First-principles data

CdGa2O4 (cadmium gallate) (Ama2), F_{O} defect (site 1 of 3), 1 in every 24 substituted; LDA (remark: doubtful: it includes the strain energy of another functional's geometry); substitutional energy -0.32 eV
Ge7Si9 (Cm), P_{Si} defect (site 9 of 9), 1 in every 27 substituted; r2SCAN; avg. dopant–NN distance (4 neighbors) 2.384 angstrom; relative variation of the volume per atom -0.421 %
PtCu4Ag (C2/m); PBEsol; calculated bandgap 0.00 eV
Ba2Sr6Au (Fm-3m), (111) face, slab thickness = 7.0 Å; r2SCAN (remark: doubtful); near-Fermi-level density of states (DOS, window half-width ≈ 0.2 eV) 1.077 states/eV per atom
ScHfN2 (P4/mmm), Zr_{Hf} defect, 1 in every 8 substituted; r2SCAN; substitutional energy -0.02 eV
Hg3S2Se (Cmc2_1); LDA (remark: doubtful: it includes the strain energy of another functional's geometry); formation energy -0.23 eV atom⁻¹
BaRuPtO6 (P312), Cu_{i}^× defect, 27-atom supercell; PBEsol+DMFT; highest long-lived on-site d-electron moment in the paramagnetic (PM) phase 2.176 μ_B; largest equal-time local magnetic moment of any d shell 2.543 μ_B
NbCu2, thin film exposing the (110) face, approximately 10 Å thick, {100} in cubic notation; mBEEF; calculated bandgap 0.00 eV
PtAl3 (Cmcm), Va_{Pt}^× defect, 32-atom supercell; HSE06; near-Fermi-level density of states (DOS, window half-width ≈ 0.4 eV) 0.238 states/eV per atom
Ir4Rh (R-3m), (10-11) face, slab thickness = 9.3 Å; HSE12s; near-Fermi-level density of states (DOS, window half-width ≈ 0.2 eV) 0.899 states/eV per atom
La3Ti2N6, thin film exposing the (101) face, thickness: approx. 8 Å, indexing: ordered cell; r2SCAN; calculated bandgap 0.00 eV
Al6P3As2Sb (Cm), Va_{As}^× defect (site 1 of 2), 36-atom cell, chemical potentials of the pure elements; HSE06 (remark: doubtful: it includes the strain energy of another functional's geometry); formation enthalpy 4.20 eV